Calculated properties

[HISS] HfZrO4 (space group Pc), vacancy of O next to interstitial H, on the O site with 2 Hf + 1 Zr neighbours at a mean 2.11 Å, net spin 1 μB at charge +2 and 0 μB at charge +1, in a metastable form at charge +1 (remark: one charge is never the lowest (negative U); the pair isn't bound at some charges; such values missed their lab check): relaxation energy (charge +2, from the geometry of charge +1) = 1.04 eV, Huang Rhys factor (charge +2, from the geometry of charge +1) = 31, effective phonon energy (charge +2, along the +2/+1 configuration coordinate) = 27 meV, relaxation energy (charge +1, from the geometry of charge +2) = 0.95 eV, Huang Rhys factor (charge +1, from the geometry of charge +2) = 29, effective phonon energy (charge +1, along the +2/+1 configuration coordinate) = 26 meV
[DFT-HSE06] cristobalite-like germanium(IV) selenide (space group I4̄2d), Ni-for-Ge substitution, using elemental reference phases for the atomic chemical potentials (remark: a hybrid suits this metal reservoir poorly; not checked against measurements): formation energy with Fermi level in mid gap = 1.00 eV, most stable charge with Fermi level in mid gap = -2 e, formation energy with Fermi level at valence band top (charge +1) = 1.69 eV, formation energy with Fermi level at valence band top (charge 0) = 1.78 eV, formation energy with Fermi level at valence band top (charge -1) = 2.25 eV, formation energy with Fermi level at valence band top (charge -2) = 3.44 eV
[DFT-HSE06] zircon-type hafnium(IV) silicate, interstitial Co (remark: a lower state may be missing; this method missed its lab check on levels): zero phonon line (electron capture at charge +2) = 4.10 eV, relaxation energy (electron capture at charge +2) = 1.09 eV, mean phonon energy (electron capture at charge +2) = 71 meV, lower bound on the Huang Rhys factor (electron capture at charge +2) = 15.2, classical barrier to nonradiative capture (electron capture at charge +2) = 2.09 eV, emission peak if radiative (electron capture at charge +2) = 3.02 eV
[ωB97M-V/SMD//B3LYP-D4] aqueous reaction in which the ClO⁻ anion oxidizes the silicon–germanium bond of the SiGe model cluster SiH(GeH₃)(OH)-GeH₃, oxidation by a one-step mechanism, 1 mol dm⁻³ etchant, 3 explicit water molecules added (remark: this method missed its lab check): electronic energy of the reactant complex relative to the separated reactants = -48.9 kJ/mol, electronic energy of the transition state relative to the separated reactants (Si-O forms, Ge-O forms, Si-Ge breaks and O-Cl breaks) = -32.4 kJ/mol, electronic energy of the product complex relative to the separated reactants = -495.5 kJ/mol
[RPBE on r²SCAN geometries] Ru(0001) with 15.9 nm⁻² of O added to the clean surface, one impact of a neutral 25 eV Ar atom, 0° incidence, line of flight 0.79 Å from O located 1.2 Å above the top and 0.77 Å from Ru located at the top, surface temperature 0 K, at the frame of greatest force on the projectile (remark: not checked against measurements; one trajectory, not a mean): potential energy (relative to the slab at rest and the projectile far away) = 18.56 eV
[rev-vdW-DF2] Pt(CH₃)₂(CO)₂/PtSi(011) (b < a < c setting, Si-terminated) with 17.7 Pt/nm² preadsorbed, slab cell with a surface area of 1.58 nm² (remark: an adsorbed state may be short-lived; it may split as it lands): shortest bond from adsorbate Pt to surface Pt = 2.79 Å, shortest bond from adsorbate C to surface Pt = 1.97 Å, longest Pt-C bond length within the adsorbate = 2.13 Å, C-O bond length within the adsorbate = 1.18 Å
[DD-r²SCAN + one-dimensional multiphonon theory with HSE06 coupling] diamond-cubic Ge (space group Fd-3m), As on Ge's site next to C on Ge's site, net spin 1 μB at charge 0 and 0 μB at charge -1 (remark: the pair isn't bound at some charges; from an extrapolated curve; such values missed their lab check badly, and real capture can be far faster): direct multiphonon capture cross-section at 300 K (electron capture at charge 0) = 1.6e-14 cm²
[ωB97X-D3(BJ)] gaseous Y(NH2)(NEtMe)2, name: amidobis(ethylmethylamido)yttrium: Hirshfeld charge on the Y atom = 0.78 e, Hirshfeld charge on the amido ligand = -0.32 e, Hirshfeld charge on each ethylmethylamido ligand = -0.23 e
[PBEsol + non-self-consistent spin-orbit coupling on rescaled r²SCAN geometries] diplatinum silicide (space group I4/mmm), free-standing (112) nanofilm (thickness 0.61 nm), 3-monolayer film, J ∥ [111̄], 300 K (remark: not checked against measurements): ballistic conductance per width (Fermi level shifted by -0.2 eV) = 4.84 G₀/nm, ballistic conductance per width (Fermi level shifted by -0.1 eV) = 4.80 G₀/nm, ballistic conductance per width (Fermi level shifted by +0.1 eV) = 5.96 G₀/nm, ballistic conductance per width (Fermi level shifted by +0.2 eV) = 6.60 G₀/nm
[rev-vdW-DF2//r²SCAN+rVV10] m-WO₃(001), clean before modification, with 2.8 O nm⁻² converted to 2 Cl each, removal of one surface atom as WO2Cl2(g), 1.08 nm² slab cell (remark: not checked against measurements; an upper bound): removal energy (at the easiest site found, with any ligands taken from the surface) = 3.00 eV
[harmonic transition-state theory on rev-vdW-DF2] the reaction Si3H8* → SiH3SiH2SiH2* + H* on Si-terminated IrSi(011) (axes b < a < c) precovered with 8.9 Cl per nm², 1.57 nm² cell (remark: this method missed its lab check on clean surfaces' barriers; the saddle has no imaginary mode on a rigid slab; any barrier to entering the layer is left out; DFT didn't follow the whole path): log10 of the reaction probability per collision from the gas (300 °C, if the layer doesn't block it) = -5.3
[PBE0-D3(BJ)/SMD//B3LYP-D4] H₃O⁺-mediated hydrolysis of the P–O bond of PH(O)(OCH₂CH₃)-OCH₂CH₃ in water, 3 additional explicit water molecules, 1 M etchant, associative mechanism (remark: this method missed its lab check; probably too high, as the hydronium must stay beside the bond): log10 of the Eyring rate per bond in s⁻¹ (25 °C, 1 mol/L of etchant) = -8.1
[DFT-HSE06] A-lanthanum sesquioxide, Al-for-La substitution complexed with a Hf-for-La substitution, lowest-energy structure taken separately for each charge (remark: not checked against measurements): relaxation volume (charge -1, Fermi level at the valence band top) = -4.8 Å³, relaxation volume (charge -1, Fermi level at the conduction band bottom) = -5.6 Å³, slope of the formation energy with tensile biaxial strain in the (001) plane (charge -1, Fermi level at the valence band top) = 190 meV/%, slope of the formation energy with tensile strain under uniaxial stress along [100] (charge -1, Fermi level at the valence band top, minimum over orientations) = -37 meV/%, slope of the formation energy with tensile strain under uniaxial stress along [100] (charge -1, Fermi level at the valence band top, maximum over orientations) = 67 meV/%
[PBEsol on HSE06 geometries] c-elemental silicon, substitutional S dopant complexed with a substitutional Sb dopant, charge 0, spin 1/2, about C3v symmetry, nucleus: Si with 4 Si at 2.34 to 2.36 Å, 5.83 Å from the atom with the most spin, mean of 3 alike (remark: the cell is far too small for this state; the isotropic part lacks core polarization): isotropic ²⁹Si hyperfine coupling a = -20.8 MHz, axial ²⁹Si hyperfine coupling b (A∥ = a + 2b) = -0.41 MHz
[r²SCAN ΔSCF on r²SCAN+rVV10 geometries] pristine Mo(110), surface Mo atom (bonded to 10 Mo, and to N and Si of the adsorbate; 0.2 Å above the adsorbate-free surface's top heavy atom; one of 2 alike) beside intact adsorbed SiH2(NHtBu)2, areal coverage of 0.65 per square nanometer (remark: its lab check passed, but had no case like this; at best metastable, as a reacted form is lower): core-level Mo 3d5/2 binding energy (from the Fermi level, calibrated to one measured line) = 227.83 eV, core-level Mo 3d5/2 binding-energy shift (relative to the substrate's own line) = -0.06 eV, initial-state part of the Mo 3d5/2 shift (relative to the substrate's own line) = 0.10 eV, final-state (screening) part of the Mo 3d5/2 shift (relative to the substrate's own line) = -0.16 eV
[DFT-HSE06] substitutional Ru on the W site with an adjacent H adatom in freestanding single-layer 2H-WS₂ (remark: such sites, shapes and spins missed their lab check): net spin moment (charge -1) = 0.0 μB, distance from the Ru atom to its nearest neighbour, S (charge -1) = 2.27 Å, Bader charge of the Ru atom (charge -1) = 0.44 e, distance from the H atom to its nearest neighbour, S (charge -1) = 1.36 Å, height of the H atom above the sheet's outer atomic plane (charge -1) = 1.06 Å, Bader charge of the H atom (charge -1) = -0.03 e
[r²SCAN+rVV10] a shorted capacitor of wurtzite Al0.67Sc0.33N (0001) on Pt(111) and under W-ended WN(0001), 8 cation planes thick, ordered alloy with zigzag chains of the rarer cation, fcc Pt and NiAs-type WN strained to fit the film, abrupt single-domain model, polarized away from the top interface, planes counted from the interface that the polarization points away from (remark: not checked against measurements): mean cation Bader charge in cation plane 7 = 2.23 e, mean cation Bader charge in cation plane 8 = 2.18 e
[rev-vdW-DF2] Ni(CH3CH(CH2)NC(CH3)NCH(CH3)CH3)(iPr-amd) adsorbed on Ni/Si-terminated NiSi(010) (axes b < a < c), iPr-amd: N,N'-diisopropylacetamidinate (remark: the surface itself rearranges; some starts fell apart, so it may be short-lived): shortest bond from adsorbate Ni to surface Si = 2.28 Å, shortest bond from adsorbate Ni to surface Ni = 2.52 Å, shortest bond from adsorbate C to surface Si = 1.92 Å, shortest bond from adsorbate N to surface Si = 1.82 Å, longest C-C bond length within the adsorbate = 1.54 Å, longest C-N bond length within the adsorbate = 1.49 Å
[DFT-r2SCAN] amorphous Ga-Zn mixed oxide with a molar Ga-to-Zn ratio of 1:1, Ga atom (bonded to 4 O; 3.05 Å from the defect) at an O vacancy (charge +2; the missing O was bonded to 4 Zn; nearest metals Zn at 1.8 Å, Zn at 2.1 Å, Zn at 2.4 Å, Zn at 2.5 Å and Ga at 3.0 Å) (remark: not checked against measurements; a learned potential made the glass; without the cell's charged background, about 0.2 eV higher per unit of positive charge; with the core hole its sign may differ): initial-state Ga 1s binding-energy shift (relative to its element's mean in the defect-free film) = 0.12 eV, initial-state Ga 1s binding-energy shift (relative to the same atom without the defect) = -0.05 eV
[DFT-r2SCAN] o-hafnium(IV) oxide (space group Pca2₁), N-for-O substitution complexed with a Sc-for-Hf substitution, charge +2, at a 3-fold site of O, C1 symmetry, local vibrational mode: the only one: share of the mode's kinetic energy (on the defect's N) = 0.65, share of the mode's kinetic energy (on an O 1.47 Å from the defect's N, the higher in share of 2 such) = 0.20, share of the mode's kinetic energy (on an O 1.47 Å from the defect's N, the lower in share of 2 such) = 0.14
[ωB97M-V//r²SCAN+rVV10] clean InSb (110), reaction AsH2C(CH3)3(g) → AsHC(CH3)3* + H* (dissociative adsorption; AsHC(CH3)3 goes to the In atom and H to the Sb atom) at two bonded surface atoms (bare In and bare Sb), in-plane supercell area 1.80 nm² (remark: r2SCAN+rVV10 missed its lab check on barriers): activation barrier (from the adsorbed state) = 1.67 eV, transition-state energy (relative to the separated reactants) = 0.70 eV, reverse barrier = 1.34 eV
[ωB97X-D3(BJ)] the transition state of the gas-phase protolysis MoCl4 + CH3CH2OH → Mo(CH3CH2O)Cl3 + HCl, triplet path: H-Cl distance (forming bond) = 1.47 Å, H-Cl Mayer bond order (forming bond) = 0.63
[PBE0-D3(BJ)/SMD//B3LYP-D4] the aqueous oxidation of the In-P bond of In(OH)2(H2O)-PH2 (a cluster model of InP) by H2O2, 1 further explicit water, etchant at 1 mol/L, multistep oxidation (remark: this method missed its lab check; in ωB97M-V/SMD it lies below a neighboring minimum, so is no barrier from that side; includes the metal's uptake of water; the metal may hold too few waters): Gibbs energy of the third transition state relative to the separated reactants (2 H transfers, 25 °C) = -293.9 kJ/mol
[DFT-HSE06] alpha-aluminum(III) oxide, Hf-for-Al substitution complexed with an O self-interstitial, charge +2, spin 1/2, about C1 symmetry, nucleus: Hf with 7 O at 1.98 to 2.45 Å, part of the defect, 2.45 Å from the atom with the most spin: net spin on the atom (in its Voronoi cell) = -0.003 electrons, net d spin on the atom (in its PAW sphere) = -0.002 electrons
[PBE0-D4//rev-vdW-DF2] solid Cr(C16H22Si2) (C16H22Si2 has SMILES C[Si](C)(c1ccccc1)[Si](C)(C)c1ccccc1), molecular crystal, space group Pnma, 4 formula units per primitive cell (remark: the same calculation in rev-vdW-DF2 missed its lab check on differences between like compounds): static sublimation energy (no vibrations) = 110.2 kJ/mol, sublimation enthalpy at 298 K = 105.3 kJ/mol, D4 dispersion part of the static sublimation energy = 122.0 kJ/mol
[TASK on r²SCAN geometries] InGaZnO4 (R3m) with Hf on 4% of the Zn sites (4.9×10²⁰ cm⁻³), crystal with Ga and Zn in separate layers, periodic array of neutral dopants, at the undoped r2SCAN lattice, no spin-orbit coupling (remark: the same calculation in HSE06 missed its lab check): calculated change in the band gap on doping (between the host-like band edges) = -0.034 eV
[r²SCAN+rVV10] bare GaN(101̄0) surface, band of the symmetric C-H stretch of CH3 bonded to Si (the higher in wavenumber of 2 such; 2 modes per cell) at the reacting site after the step SiMe3(NMe2) → SiMe3* + NMe2*, 1.0 nm² per periodic cell (remark: the product may have lower forms): mean length of the stretching bonds = 1.095 Å, Cartesian force constant between the bond's two atoms (along the bond) = 29.9 eV/Å²
[r²SCAN-D4/SMD//B3LYP-D4] oxidation of the Si–Si bond in the silicon cluster model SiH(OH)₂-SiH₃ by ClO⁻ in aqueous solution, microsolvated by 3 additional H2O, c(etchant) = 1 mol/L, oxidation in multiple steps (remark: this method missed its lab check): Gibbs energy of the reactant complex relative to the separated reactants (25 °C) = 0.7 kJ/mol, Gibbs energy of the first transition state relative to the separated reactants (Si-O forms, 25 °C) = 30.3 kJ/mol, Gibbs energy of the intermediate relative to the separated reactants (adduct, 25 °C) = 10.4 kJ/mol, Gibbs energy of the second transition state relative to the separated reactants (Si-O forms, Si-Si breaks and O-Cl breaks, 25 °C) = 5.5 kJ/mol, Gibbs energy of the product complex relative to the separated reactants (25 °C) = -517.9 kJ/mol
[r²SCAN-D4/SMD//B3LYP-D4] Ti-O hydrolysis step in acidic wet etching of TiO₂ (modeled by the Ti(OH)₂F-OTi(OH)₃ cluster) with aqueous H₃O⁺, 3 additional explicit water molecules, 1 M etchant, hydrolysis (remark: this method missed its lab check; includes the metal's uptake of water; the metal may hold too few waters; forms with a further bridge, which can be much lower, were left out): Gibbs energy of the reactant complex relative to the separated reactants (25 °C) = -28.5 kJ/mol, Gibbs energy of the transition state relative to the separated reactants (Ti-O breaks, 25 °C) = 25.9 kJ/mol, Gibbs energy of the product complex relative to the separated reactants (25 °C) = 14.0 kJ/mol
[rev-vdW-DF2] solid Hf2(C8H14NO2)2(OiPr)6 (C8H14NO2 has SMILES COCCN=C(C)C=C(C)[O-]), molecular crystal, P1̄, Z = 1 per primitive cell, hypothetical packing taken from the Zr analogue (remark: this method missed its lab check on differences between like compounds; melting and decomposition are ignored; this method overstates metal-organics' vapor pressures, on average over tenfold; this functional's sublimation energies depend on the pseudopotentials): log10 of the vapor pressure in Pa (25 °C) = -7.9, log10 of the vapor pressure in Pa (125 °C) = -0.6, log10 of the vapor pressure in Pa (175 °C) = 1.8, log10 of the vapor pressure in Pa (225 °C) = 3.7, sublimation temperature at a vapor pressure of 1 Torr = 455 K
[CCSD(T)//ωB97X-D3(BJ)] gas-phase oxidative addition of GeH₄ to RhCl₃ to form RhH(GeH₃)Cl₃ (remark: the same calculation in ωB97M-V missed its lab check on activation energies; a ground state's spin is unsure; part of the path wasn't followed, so the barrier may be higher; its basis overbinds saddles with such heavy atoms, so the barrier is probably too low): transition-state enthalpy at 298 K (relative to the separated reactants, singlet path) = -49.5 kJ/mol
[rev-vdW-DF2] AlH(Me-amd) adsorbed on Al/Cu-terminated θ-CuAl2(101), Me-amd: N,N'-dimethylacetamidinate: shortest bond from adsorbate Al to surface Cu = 2.36 Å, shortest bond from adsorbate Al to surface Al = 2.91 Å, shortest bond from adsorbate N to surface Al = 2.07 Å, longest Al-N bond length within the adsorbate = 2.07 Å, longest C-N bond length within the adsorbate = 1.48 Å, Al-C bond length within the adsorbate = 2.46 Å